Task: estimate the r2SCAN result for Ag substituting for Hg in Na2HgSnSe4 (space group I-4) (1 in 4).
Answer: lattice constant a 6.995 Å, lattice constant c 9.636 Å, mean distance from the doped site to its 4 nearest neighbours 2.567 Å and change in volume per atom -4.527 %